Calculated properties

* NbTaW₆ (space group #123): r2SCAN meta-GGA average DOS within approximately ±0.4 eV of the Fermi level 0.387 states/eV per atom
* N₃P₅Sn₄ (space group #146): DFT (PBEsol) average DOS within approximately ±0.4 eV of the Fermi level 0.249 states/eV per atom, ΔE_mix vs. Pa3̄ SnN₂ and Pa3̄ SnP₂ 60.15 meV per atom
* CaIrNi (space group C2/m): HSE06 hybrid DFT average DOS within approximately ±0.4 eV of the Fermi level 0.467 states/eV per atom
* C₅Mo₂Ti₃ (space group #12): HSEsol average DOS within approximately ±0.4 eV of the Fermi level 0.277 states/eV per atom
* RhSi₂Y₂ (space group #12): r2SCAN-L average DOS within approximately ±0.4 eV of the Fermi level 0.625 states/eV per atom
* Al₃CuSi₂Zr₃ (space group #157), In on the Al site (In_Al), 1 in 9: r2SCAN meta-GGA average DOS within approximately ±0.4 eV of the Fermi level 0.370 states/eV per atom
* Al₂C (space group #164), Cd on the Al site (Cd_Al), 1 in 18: DFT (PBEsol) average DOS within approximately ±0.4 eV of the Fermi level 0.188 states/eV per atom
* CoRh₅W₆ (space group #1): r2SCAN+rVV10 average DOS within approximately ±0.4 eV of the Fermi level 0.745 states/eV per atom
* D022 Pd₃Ta (space group #139), Sn on the Ta site (Sn_Ta), 20% Sn: HISS average DOS within approximately ±0.4 eV of the Fermi level 0.292 states/eV per atom
* AgAu₆ (space group #123), Pt on the Au site (Pt_Au) (12-fold site), 1 in 24: HSEsol average DOS within approximately ±0.4 eV of the Fermi level 0.226 states/eV per atom
* CaIn₅O₈ (space group #216), Sn on the In site (Sn_In) (4-fold site), 1 in 20: optB88-vdW average DOS within approximately ±0.4 eV of the Fermi level 0.079 states/eV per atom
* CuNiSn₆ (space group #148), Co on the Ni site (Co_Ni), 1 in 4: SOGGA11 average DOS within approximately ±0.4 eV of the Fermi level 0.469 states/eV per atom
* Ta5As2P3 (space group P-6m2): BEEF-vdW average DOS within approximately ±0.4 eV of the Fermi level 0.186 states/eV per atom
* CV₃ (space group #63), O on the C site (O_C), 1 in 6: HSE06 hybrid DFT average DOS within approximately ±0.4 eV of the Fermi level 0.321 states/eV per atom
* Mn₁₁Si₅ (space group #221): r2SCAN meta-GGA average DOS within approximately ±0.4 eV of the Fermi level 0.606 states/eV per atom, spin polarisation in the vicinity of the Fermi level -54.83 %, maximum local spin moment 1.756 μ_B
* Sc4PdNi2Cu (space group R-3m): r2SCAN+SOC average DOS within approximately ±0.4 eV of the Fermi level 0.646 states/eV per atom
* MoRh₂Ti₃ (space group #164): DFT (PBEsol) average DOS within approximately ±0.4 eV of the Fermi level 0.527 states/eV per atom
* MnTe₆Ti₂ (space group #164): r2SCAN meta-GGA average DOS within approximately ±0.4 eV of the Fermi level 0.452 states/eV per atom, spin polarisation in the vicinity of the Fermi level 29.52 %, maximum local spin moment 3.604 μ_B
* MoRu10Co (space group R-3): vdW-DF3-opt1 average DOS within approximately ±0.4 eV of the Fermi level 1.122 states/eV per atom
* RhV₁₅ (space group #221): r2SCAN meta-GGA average DOS within approximately ±0.4 eV of the Fermi level 1.385 states/eV per atom
* GaTa₈ (space group #71): DFT (PBEsol) average DOS within approximately ±0.4 eV of the Fermi level 0.924 states/eV per atom
* ZrPd2Sb (space group P63/mmc): DFT (PBEsol) average DOS within approximately ±0.4 eV of the Fermi level 0.552 states/eV per atom
* NiZn₆ (space group #63): r2SCAN+rVV10 average DOS within approximately ±0.4 eV of the Fermi level 0.252 states/eV per atom
* CoPt₇ (space group #225), Ir on the Co site (Ir_Co), 1 in 4: r2SCAN meta-GGA (remark: doubtful) average DOS within approximately ±0.4 eV of the Fermi level 1.097 states/eV per atom, spin polarisation in the vicinity of the Fermi level -13.68 %, net spin magnetization integrated over the cell 17.13 μ_B
* Ca₃Ir₄Sn₄ (space group #121), Sb on the Sn site (Sb_Sn), 1 in 12: HSE06 hybrid DFT average DOS within approximately ±0.4 eV of the Fermi level 0.377 states/eV per atom
* FeNb₆Sn₂ (space group #157): r2SCAN meta-GGA average DOS within approximately ±0.4 eV of the Fermi level 0.712 states/eV per atom
* Ge₆Ir₇Sc₄ (space group #229), Ga on the Ge site (Ga_Ge), 1 in 12: DFT-LDA average DOS within approximately ±0.4 eV of the Fermi level 0.433 states/eV per atom
* Ga₅InSr₅ (space group #187), neutral vacancy on the Ga sublattice (V_Ga) (4-fold site), 33-atom cell: HISS average DOS within approximately ±0.4 eV of the Fermi level 0.429 states/eV per atom
* Cu₆Pd (space group #166), Pt on the Cu site (Pt_Cu) (site 3 of 3), 1 in 24: rMS-RPBEl average DOS within approximately ±0.4 eV of the Fermi level 0.325 states/eV per atom
* Ag5In2Sn (space group Pmmm): r2SCAN meta-GGA (remark: doubtful: the k-mesh, or the interpolation on it, may be too coarse) average DOS within approximately ±0.4 eV of the Fermi level 0.317 states/eV per atom
* LaPt₄Zn₆ (space group #187), Ag on the Zn site (Ag_Zn) (11-fold site), 1 in 18: DFT (PBEsol) average DOS within approximately ±0.4 eV of the Fermi level 0.370 states/eV per atom
* Ag, substitutional Al dopant (Al_Ag), 1 in 27: rVV10 (remark: doubtful) average DOS within approximately ±0.4 eV of the Fermi level 0.318 states/eV per atom